{"formula": "a-In-Ga-O (cation ratio In:Ga = 1:2)", "case": "O atom (bonded to 3 Ga; to 1 In and 2 Ga without the defect; 2.62 Å from the defect) at interstitial H (charge -1; as a hydroxyl; nearest metals Ga at 2.4 Å, Ga at 2.6 Å, In at 2.7 Å, Ga at 2.9 Å and In at 2.9 Å)", "xc": "LAK on r2SCAN geometries", "remark": "such values missed their lab check; a learned potential made the glass; metals trap two of the electrons, and in HSE06 such forms are almost never as stable as charge +1; includes a lasting rearrangement of the glass", "¹⁷O quadrupolar coupling constant C_Q [MHz]": 4.13}
{"formula": "amorphous Ga-Zn oxide (Ga:Zn = 1:5)", "case": "O atom (bonded to 1 Ga and 2 Zn at 1.85 to 1.93 Å), defect-free, quenched sample 6", "xc": "r2SCAN with semicore states", "remark": "such values missed their lab check; a learned potential made the glass", "¹⁷O quadrupolar coupling constant C_Q [MHz]": 3.39}
{"formula": "amorphous In-Ga-Zn-O (In:Ga:Zn = 1:3:6)", "case": "O atom (bonded to 1 In and 3 Zn at 1.98 to 2.09 Å), defect-free, quenched sample 8", "xc": "LAK on r2SCAN geometries", "remark": "such values missed their lab check; a learned potential made the glass", "¹⁷O quadrupolar coupling constant C_Q [MHz]": 1.16}
{"formula": "a-In-Zn-O (cation ratio In:Zn = 5:1)", "case": "O atom (bonded to 4 In at 2.08 to 2.58 Å), defect-free, quenched sample 7", "xc": "r2SCAN with semicore states", "remark": "such values missed their lab check; a learned potential made the glass", "¹⁷O quadrupolar coupling constant C_Q [MHz]": 4.48}
{"formula": "amorphous In-Ga-Zn oxide (In:Ga:Zn = 10:1:1)", "case": "O atom (neighbours In at 2.05 Å (which has 5 O), In at 2.09 Å (6 O), In at 2.10 Å (4 O); 2.18 Å from the defect) at an O vacancy (charge +2; the missing O was bonded to 4 In; nearest metals In at 2.2 Å, In at 2.4 Å, In at 2.7 Å, In at 2.8 Å and In at 3.5 Å)", "xc": "LAK on r2SCAN geometries", "remark": "such values missed their lab check; a learned potential made the glass", "¹⁷O quadrupolar coupling constant C_Q [MHz]": 5.95, "EFG asymmetry parameter η": 0.47}
{"formula": "amorphous Ga2O3", "case": "O atom (bonded to 3 Ga; 3.19 Å from the defect) at an O vacancy with one H 2.3 Å away (charge -1; as H on metal; the missing O was bonded to 3 Ga; the metals nearest to the vacant site are Ga at 1.0 Å, Ga at 1.7 Å, Ga at 3.0 Å, Ga at 3.5 Å and Ga at 3.6 Å)", "xc": "r2SCAN", "remark": "such values missed their lab check; a learned potential made the glass; metals trap two of the electrons; includes a lasting rearrangement of the glass", "¹⁷O quadrupolar coupling constant C_Q [MHz]": 6.00, "EFG asymmetry parameter η": 0.17}
{"formula": "amorphous In-Ga-Zn oxide (In:Ga:Zn = 1:4:1)", "case": "O atom (bonded to 3 In and 1 Ga; 3.61 Å from the defect) at interstitial H (charge -1; as a hydroxyl; nearest metals Ga at 2.2 Å, Ga at 2.7 Å, Ga at 2.7 Å, Ga at 2.8 Å and In at 3.0 Å)", "xc": "HSE06 on r2SCAN geometries", "remark": "such values missed their lab check; a learned potential made the glass; metals trap two of the electrons, and in HSE06 such forms are almost never as stable as charge +1; includes a lasting rearrangement of the glass", "¹⁷O quadrupolar coupling constant C_Q [MHz]": 2.88}
{"formula": "amorphous In-Ga-Zn oxide (In:Ga:Zn = 2:3:1)", "case": "O atom (bonded to 1 In and 2 Ga; 3.38 Å from the defect) at an O vacancy holding one H (charge -1; as H on metal; the missing O was bonded to 2 In and 2 Ga; nearest metals In at 1.6 Å, In at 2.1 Å, Ga at 2.2 Å, Ga at 2.3 Å and Zn at 3.4 Å)", "xc": "r2SCAN", "remark": "such values missed their lab check; a learned potential made the glass; metals trap two of the electrons, and in HSE06 such forms are almost never as stable as charge +1; the sign means little, as η is near 1", "¹⁷O quadrupolar coupling constant C_Q [MHz]": -4.92, "EFG asymmetry parameter η": 0.93}
{"formula": "amorphous In-Ga-Zn oxide (In:Ga:Zn = 4:1:1)", "case": "O atom (bonded to 3 In at 2.07 to 2.25 Å), defect-free, quenched sample 6", "xc": "r2SCAN with semicore states", "remark": "such values missed their lab check; a learned potential made the glass; the sign means little, as η is near 1", "¹⁷O quadrupolar coupling constant C_Q [MHz]": 3.03}
{"formula": "amorphous In-Ga-Zn-O (In:Ga:Zn = 1:1:2)", "case": "O atom (bonded to 1 Ga and 3 Zn; 2.50 Å from the defect) at an O vacancy with one H 2.2 Å away (charge -1; as H on metal; the missing O was bonded to 2 Ga and 1 Zn; the metals nearest to the vacant site are Ga at 1.6 Å, Zn at 1.7 Å, Ga at 2.7 Å, Zn at 3.1 Å and Zn at 3.2 Å)", "xc": "r2SCAN", "remark": "such values missed their lab check; a learned potential made the glass; metals trap two of the electrons, and in HSE06 such forms are almost never as stable as charge +1; includes a lasting rearrangement of the glass", "¹⁷O quadrupolar coupling constant C_Q [MHz]": -2.03, "EFG asymmetry parameter η": 0.34}
{"formula": "amorphous In-Ga oxide (In:Ga = 3:1)", "case": "O atom (bonded to 3 In; to 3 In and 1 Ga without the defect; 2.35 Å from the defect) at an O vacancy (charge +2; the missing O was bonded to 4 In; nearest metals In at 2.1 Å, In at 2.2 Å, In at 2.4 Å, In at 2.6 Å and In at 3.5 Å)", "xc": "LAK on r2SCAN geometries", "remark": "such values missed their lab check; a learned potential made the glass; the structure isn't a minimum in HSE06", "¹⁷O quadrupolar coupling constant C_Q [MHz]": 3.46}
{"formula": "a-In-Zn-O (cation ratio In:Zn = 1:2)", "case": "O atom (bonded to 2 In and 2 Zn; 3.35 Å from the defect) at an O vacancy holding one H (charge -1; as H on metal; the missing O was bonded to 3 In and 2 Zn; nearest metals In at 1.8 Å, Zn at 2.1 Å, In at 2.3 Å, In at 2.8 Å and Zn at 2.9 Å)", "xc": "LAK on r2SCAN geometries", "remark": "such values missed their lab check; a learned potential made the glass; it may ionize in a larger cell; metals trap two of the electrons, and in HSE06 such forms are almost never as stable as charge +1; the sign means little, as η is near 1", "¹⁷O quadrupolar coupling constant C_Q [MHz]": -1.35}
{"formula": "amorphous In-Ga-Zn-O (In:Ga:Zn = 2:1:3)", "case": "O atom (bonded to 2 In, 1 Ga and 1 Zn at 1.98 to 2.25 Å), defect-free, quenched sample 5", "xc": "LAK on r2SCAN geometries", "remark": "such values missed their lab check; a learned potential made the glass", "¹⁷O quadrupolar coupling constant C_Q [MHz]": -2.05}
{"formula": "amorphous Ga-Zn oxide (Ga:Zn = 1:1)", "case": "O atom (bonded to 1 Ga and 2 Zn; 3.72 Å from the defect) at interstitial H (charge -1; as a hydroxyl; nearest metals Zn at 2.3 Å, Zn at 2.5 Å, Zn at 2.6 Å, Zn at 2.6 Å and Ga at 2.8 Å)", "xc": "HSE06 on r2SCAN geometries", "remark": "such values missed their lab check; a learned potential made the glass; metals trap two of the electrons", "¹⁷O quadrupolar coupling constant C_Q [MHz]": 4.67}
{"formula": "amorphous In-Ga-Zn-O (In:Ga:Zn = 3:2:1)", "case": "O atom (bonded to 2 In and 1 Ga; 2.67 Å from the defect) at an O vacancy (charge +2; the missing O was bonded to 2 In and 1 Ga; nearest metals Ga at 2.3 Å, In at 2.5 Å, In at 2.6 Å, Zn at 2.9 Å and In at 3.1 Å)", "xc": "r2SCAN", "remark": "such values missed their lab check; a learned potential made the glass", "¹⁷O quadrupolar coupling constant C_Q [MHz]": 5.16, "EFG asymmetry parameter η": 0.29}
{"formula": "a-Ga-Zn-O (cation ratio Ga:Zn = 5:1)", "case": "O atom (bonded to 3 Ga; 3.26 Å from the defect) at interstitial H (charge +1; as a hydroxyl; nearest metals Ga at 2.4 Å, Zn at 2.5 Å, Ga at 3.0 Å, Ga at 3.1 Å and Ga at 3.2 Å)", "xc": "r2SCAN", "remark": "such values missed their lab check; a learned potential made the glass", "¹⁷O quadrupolar coupling constant C_Q [MHz]": 5.22, "EFG asymmetry parameter η": 0.78}